1. La7Rh3 in P6_3mc: r2SCAN net magnetic moment 0.0 μB/atom
2. Mn4FeGe3 (10-12) in P-31m, slab: large: r2SCAN adsorption energy of O by r2SCAN -0.68 eV
3. Sc24Al40O95S in P1: r2SCAN density 3.84 g/cm³, energy above competing phases 44 meV/atom, cohesive energy 6.66 eV/atom
4. Zn32O15Se16S (1 1 0) in I-4: r2SCAN surface energy 0.6 J/m2
5. Mg3O2(OH)2 in P-3m1: r2SCAN+rVV10 formation energy -2.4 eV/atom
6. NiPt8 (3 0 1) in I4/mmm: r2SCAN surface energy 1.7 J/m2
7. GdTiO3Cl in C2/m: r2SCAN+U (remark: the magnetic order is undecided) net magnetic moment 0.0 μB/atom
8. Gd8Al7MoO24 in P-1, (1-10) surface: r2SCAN surface energy 1.6 J/m2